Computed values

According to vdW-DF2, NH3 over W(110) half covered by a (2×1) O adlayer in threefold hollows (molecular adsorbate, areal density 0.88 nm⁻²) has a shortest N-W bond length between adsorbate and surface of 2.38 Å.